{"compound": "Al₁₂Pt₇Sr₂", "space_group": "P6̄", "method": "r2SCAN", "formation energy per atom [eV/atom]": -1.00}
{"compound": "SnCoNiF₆", "space_group": "P312", "method": "r2SCAN+U", "formation energy per atom [eV/atom]": -2.31}
{"compound": "InBe₂KF₈", "space_group": "C2/m", "method": "r2SCAN", "formation energy per atom [eV/atom]": -3.21}
{"compound": "Mn2OF3", "space_group": "Pnma", "method": "r2SCAN+U", "formation energy per atom [eV/atom]": -2.62}
{"compound": "Ag₃Pd₁₂Mg", "space_group": "P4/mmm", "method": "r2SCAN", "formation energy per atom [eV/atom]": -0.14}
{"compound": "Sn₂RhCa", "space_group": "Cmcm", "method": "r2SCAN", "formation energy per atom [eV/atom]": -0.70}
{"compound": "Zr2Pd2Au", "space_group": "Cmcm", "method": "r2SCAN", "formation energy per atom [eV/atom]": -0.71}
{"compound": "LaAgSe2", "space_group": "Pm", "method": "r2SCAN+rVV10", "formation energy per atom [eV/atom]": -1.42}
{"compound": "PbCa₂Cs₃F₉", "space_group": "P3̄m1", "method": "r2SCAN", "formation energy per atom [eV/atom]": -3.39}
{"compound": "BiPd₂La₅", "space_group": "I4/mcm", "method": "r2SCAN", "formation energy per atom [eV/atom]": -0.73}
{"compound": "Pd₉Mn₂Ta", "space_group": "P4/mmm", "method": "r2SCAN", "formation energy per atom [eV/atom]": -0.43}
{"compound": "SnGaY₄", "space_group": "C2/c", "method": "r2SCAN", "formation energy per atom [eV/atom]": -0.57}
{"compound": "double perovskite RuLuSr₂O₆", "method": "r2SCAN", "formation energy per atom [eV/atom]": -2.75}
{"compound": "NpLiClF₄", "space_group": "C2/m", "method": "r2SCAN+U", "formation energy per atom [eV/atom]": -3.40}
{"compound": "BiLa₄NTe", "space_group": "Cmcm", "method": "r2SCAN+rVV10", "formation energy per atom [eV/atom]": -1.32}
{"compound": "Rh₄Ti₃Si", "space_group": "Pmma", "method": "r2SCAN", "formation energy per atom [eV/atom]": -0.83}